1. CaSc2Cu3 (P4/mmm): r2SCAN number of electrons in occupied 3d states per Sc atom 2.0, E$_{F}$-referenced center of mass of the occupied Sc 3d partial DOS -1.86 eV, number of electrons in occupied 3d states per Cu atom 9.7, E$_{F}$-referenced center of mass of the occupied Cu 3d partial DOS -3.24 eV
2. Ru$_{3}$CeSi$_{2}$ (#191): r2SCAN number of electrons in occupied 3p states per Si atom 2.5, E$_{F}$-referenced center of mass of the occupied Si 3p partial DOS -3.93 eV
3. CaSr$_{5}$As$_{4}$ (#71): r2SCAN+rVV10 number of electrons in occupied 4s states per As atom 1.8, E$_{F}$-referenced center of mass of the occupied As 4s partial DOS -9.86 eV, number of electrons in occupied 4p states per As atom 4.9, E$_{F}$-referenced center of mass of the occupied As 4p partial DOS -1.79 eV
4. TcCoF$_{6}$ (#148): r2SCAN+U number of electrons in occupied 3d states per Co atom 7.1, cobalt 3d band centre (filled states only, valence band top at zero) -2.47 eV, number of electrons in occupied 4d states per Tc atom 4.5, technetium 4d band centre (filled states only, valence band top at zero) -3.35 eV, number of electrons in occupied 2p states per F atom 5.6, fluorine 2p band centre (filled states only, valence band top at zero) -4.43 eV
5. Zr$_{5}$GeSb$_{2}$ (#140): r2SCAN number of electrons in occupied 4d states per Zr atom 3.2, E$_{F}$-referenced center of mass of the occupied Zr 4d partial DOS -1.89 eV, number of electrons in occupied 4s states per Ge atom 1.3, E$_{F}$-referenced center of mass of the occupied Ge 4s partial DOS -9.31 eV, number of electrons in occupied 4p states per Ge atom 2.9, E$_{F}$-referenced center of mass of the occupied Ge 4p partial DOS -3.38 eV
6. Hf$_{4}$GeSi (#97): r2SCAN number of electrons in occupied 3p states per Si atom 3.0, E$_{F}$-referenced center of mass of the occupied Si 3p partial DOS -3.26 eV
7. VK$_{3}$O$_{2}$S$_{2}$ (#14): r2SCAN number of electrons in occupied 3p states per K atom 6.0, potassium 3p band centre (filled states only, valence band top at zero) -12.38 eV, number of electrons in occupied 3d states per V atom 3.3, vanadium 3d band centre (filled states only, valence band top at zero) -2.85 eV, number of electrons in occupied 2p states per O atom 4.8, oxygen 2p band centre (filled states only, valence band top at zero) -2.61 eV
8. Al$_{3}$Ag$_{2}$Ba$_{2}$ (#12): r2SCAN number of electrons in occupied 5p states per Ba atom 6.0, E$_{F}$-referenced center of mass of the occupied Ba 5p partial DOS -14.06 eV, number of electrons in occupied 4d states per Ag atom 9.8, E$_{F}$-referenced center of mass of the occupied Ag 4d partial DOS -5.24 eV, number of electrons in occupied 3p states per Al atom 2.8, E$_{F}$-referenced center of mass of the occupied Al 3p partial DOS -2.22 eV
9. Ba14Cu2In4N7 (P2/m): r2SCAN+rVV10 number of electrons in occupied 5p states per Ba atom 5.9, E$_{F}$-referenced center of mass of the occupied Ba 5p partial DOS -13.49 eV, number of electrons in occupied 3d states per Cu atom 9.5, E$_{F}$-referenced center of mass of the occupied Cu 3d partial DOS -3.01 eV, number of electrons in occupied 5s states per In atom 1.4, E$_{F}$-referenced center of mass of the occupied In 5s partial DOS -4.99 eV
10. BiNaGeO$_{4}$ (#62): r2SCAN number of electrons in occupied 6s states per Bi atom 1.8, bismuth 6s band centre (filled states only, valence band top at zero) -8.15 eV, number of electrons in occupied 6p states per Bi atom 1.3, bismuth 6p band centre (filled states only, valence band top at zero) -3.80 eV, number of electrons in occupied 4s states per Ge atom 0.5, germanium 4s band centre (filled states only, valence band top at zero) -6.90 eV
11. MoTe$_{3}$SeBr (#2): r2SCAN+rVV10 number of electrons in occupied 4p states per Se atom 4.3, selenium 4p band centre (filled states only, valence band top at zero) -2.97 eV, number of electrons in occupied 4p states per Br atom 5.5, bromine 4p band centre (filled states only, valence band top at zero) -2.25 eV
12. PbFCl-type BiOBr: r2SCAN+rVV10 number of electrons in occupied 6s states per Bi atom 1.8, bismuth 6s band centre (filled states only, valence band top at zero) -8.53 eV, number of electrons in occupied 6p states per Bi atom 1.4, bismuth 6p band centre (filled states only, valence band top at zero) -3.48 eV, number of electrons in occupied 2p states per O atom 5.0, oxygen 2p band centre (filled states only, valence band top at zero) -2.86 eV
13. C$_{36}$H$_{34}$N$_{2}$ (#2): r2SCAN+rVV10 number of electrons in occupied 2p states per C atom 2.8, carbon 2p band centre (filled states only, valence band top at zero) -5.57 eV, number of electrons in occupied 1s states per H atom 0.7, hydrogen 1s band centre (filled states only, valence band top at zero) -6.31 eV, number of electrons in occupied 2p states per N atom 3.0, nitrogen 2p band centre (filled states only, valence band top at zero) -6.35 eV
14. RuCoBa$_{2}$O$_{6}$ (#12): r2SCAN+U number of electrons in occupied 2p states per O atom 5.1, oxygen 2p band centre (filled states only, valence band top at zero) -2.96 eV
15. InRb$_{6}$P$_{3}$S$_{14}$ (#15): r2SCAN+rVV10 number of electrons in occupied 3p states per S atom 4.7, sulfur 3p band centre (filled states only, valence band top at zero) -2.35 eV
16. Cu2ZnSnTe2Se2 (C2): r2SCAN+rVV10 number of electrons in occupied 5p states per Sn atom 2.1, number of electrons in occupied 5s states per Te atom 1.8, tellurium 5s band centre (filled states only, valence band top at zero) -11.86 eV, number of electrons in occupied 5p states per Te atom 4.6, tellurium 5p band centre (filled states only, valence band top at zero) -3.31 eV, number of electrons in occupied 4p states per Se atom 4.8